Computed values

Nb3V2Ge [Cmmm] / PBEsol / density of states N(E) averaged over approximately E_F ± 0.4 eV 1.023 states/eV per atom / highest zone-center phonon frequency of the computed cell 278.3 cm^-1 / ΔE_mix vs. Cmmm V5Ge and Cmmm Nb5Ge 55.10 meV atom⁻¹
V2Pd8NiRu [C2/m], +2.4% uniaxial strain along [010] / PBEsol / density of states N(E) averaged over approximately E_F ± 0.4 eV 1.097 states/eV per atom / strain energy per atom 4.780 meV atom⁻¹ / uniaxial stress (tension positive) 4.456 GPa
ZrNbN2 [P-6] / TPSS / density of states N(E) averaged over approximately E_F ± 0.4 eV 0.422 states/eV per atom
Ba2NiGe [Cm] / r2SCAN / density of states N(E) averaged over approximately E_F ± 0.4 eV 0.832 states/eV per atom
HfPt2 [Fmmm] / HSE06 / density of states N(E) averaged over approximately E_F ± 0.4 eV 0.413 states/eV per atom
tetragonal Sc3In2Al [P4/mmm] / PBEsol / density of states N(E) averaged over approximately E_F ± 0.4 eV 0.841 states/eV per atom
orthorhombic Ba2Zn2SiPb [Amm2] / optB88-vdW / density of states N(E) averaged over approximately E_F ± 0.4 eV 0.411 states/eV per atom
monoclinic HfMo2PtS8 [C2/m] / MVS / density of states N(E) averaged over approximately E_F ± 0.4 eV 0.483 states/eV per atom
triclinic In3NPSb [P1] / mTASK / density of states N(E) averaged over approximately E_F ± 0.4 eV 0.065 states/eV per atom
trigonal TiTaNbC3 [P-3m1] / BLYP / density of states N(E) averaged over approximately E_F ± 0.4 eV 0.345 states/eV per atom
tetragonal Pt8Ni2ZnHg [I4/mmm] / HISS / density of states N(E) averaged over approximately E_F ± 0.4 eV 0.350 states/eV per atom / spin polarization near E_F -13.68 % / maximum spin magnetic moment on a single atom 1.441 μ_B
Pt3STe5 [R3] / HSE06+D3(BJ) / density of states N(E) averaged over approximately E_F ± 0.4 eV 0.281 states/eV per atom
tetragonal ZrTaC2 [P4mm], constrained to the TiTaC2 lattice / MS2 / density of states N(E) averaged over approximately E_F ± 0.4 eV 0.245 states/eV per atom
monoclinic Cr3Mo2WB6 [C2] / r2SCAN / density of states N(E) averaged over approximately E_F ± 0.4 eV 0.535 states/eV per atom
Mo [Im-3m] / rSCAN / density of states N(E) averaged over approximately E_F ± 0.4 eV 0.600 states/eV per atom
monoclinic Cu2ZnSnS2TeSe [Cm] / PBEsol / density of states N(E) averaged over approximately E_F ± 0.4 eV 0.149 states/eV per atom / G_VRH 26.23 GPa / Hill-averaged Young's modulus 69.73 GPa / highest zone-center phonon frequency of the computed cell 296.1 cm^-1 / ΔE_mix vs. Fmm2 Cu2ZnSnS2Se2 and Fmm2 Cu2ZnSnS2Te2 1.944 meV atom⁻¹ / ν (Hill average) 0.329
hexagonal PtCu [P63/mmc] / HSE12 / density of states N(E) averaged over approximately E_F ± 0.4 eV 0.272 states/eV per atom
tetragonal CaY2Zn2Au [I4mm] / r²SCAN+D3(BJ)-ATM / density of states N(E) averaged over approximately E_F ± 0.4 eV 0.618 states/eV per atom
VMo [Pm-3m], 1 + 1 superlattice / r2SCAN / density of states N(E) averaged over approximately E_F ± 0.4 eV 0.836 states/eV per atom / free-carrier plasma energy averaged over all directions 7.905 eV / direction-averaged resistivity scaling figure of merit (ρ_0λ) 6.164 10⁻¹⁶ Ω m²
tetragonal RuCo2NiSi8 [P4/mmm], under biaxial strain of +3% in the (001) plane / PBEsol / density of states N(E) averaged over approximately E_F ± 0.4 eV 0.392 states/eV per atom / mean biaxial stress (tension positive) 4.029 GPa
rhombohedral NbRu2In [R-3m], constrained to the CrRu2In lattice / PBEsol / density of states N(E) averaged over approximately E_F ± 0.4 eV 0.166 states/eV per atom / highest zone-center phonon frequency of the computed cell 269.1 cm^-1
monoclinic Ga2Al3O8 [C2/m], +2% biaxial strain in (010), no Poisson relaxation / TASK / density of states N(E) averaged over approximately E_F ± 0.4 eV 0.415 states/eV per atom
cubic Co3NiSi8 [Pm-3m] / PBEsol / density of states N(E) averaged over approximately E_F ± 0.4 eV 0.293 states/eV per atom
LaTi2Ir2 [Fmmm] / HSE06 / density of states N(E) averaged over approximately E_F ± 0.4 eV 0.747 states/eV per atom
tetragonal MgY3GaSi [I4/mmm] / MS-B86bl / density of states N(E) averaged over approximately E_F ± 0.4 eV 0.672 states/eV per atom / ΔE_mix vs. P4/mmm MgY3Ga2 and P4/mmm MgY3Si2 4.388 meV atom⁻¹
tetragonal Ti8Fe2ZnCd [I4/mmm], uniaxial strain ∥ [001]: +1.5% / optB88-vdW / density of states N(E) averaged over approximately E_F ± 0.4 eV 0.816 states/eV per atom
In4SbN3 [P-43m] / HSE06 / density of states N(E) averaged over approximately E_F ± 0.4 eV 0.260 states/eV per atom
GeP [C2/m] / r²SCAN+rVV10 / density of states N(E) averaged over approximately E_F ± 0.4 eV 0.047 states/eV per atom
tetragonal TiNb2Ru3 [P4/mmm] / HSE06 / density of states N(E) averaged over approximately E_F ± 0.4 eV 0.702 states/eV per atom
monoclinic Zr2WN3 [C2/m] / r2SCAN / density of states N(E) averaged over approximately E_F ± 0.4 eV 0.360 states/eV per atom / highest zone-center phonon frequency of the computed cell 598.3 cm^-1
trigonal Cu2Au7 [P-31m] / rSCAN / density of states N(E) averaged over approximately E_F ± 0.4 eV 0.260 states/eV per atom
orthorhombic SrNi2SiGe [Fmm2] / r²SCAN+rVV10 / density of states N(E) averaged over approximately E_F ± 0.4 eV 0.584 states/eV per atom / ΔE_mix vs. I4/mmm SrNi2Si2 and I4/mmm SrNi2Ge2 -0.723 meV atom⁻¹